- MgCd2Se3 [P2_1], uniaxially strained by +1% along [010]: PBEsol (remark: doubtful: it relaxed to a cell whose proportions differ from the given one's by over 8%) harmonic mean of the directional hole effective masses 0.314 m_e, ΔE vs. the undeformed cell 0.362 meV atom⁻¹, tension-positive uniaxial stress 0.421 GPa
- CdMnTe2 [P-3m1], -3% [0001] uniaxial strain, lateral dimensions fixed: MACE-MPA-0 (machine-learned potential) ΔE vs. the undeformed cell 5.581 meV atom⁻¹, tension-positive uniaxial stress -2.266 GPa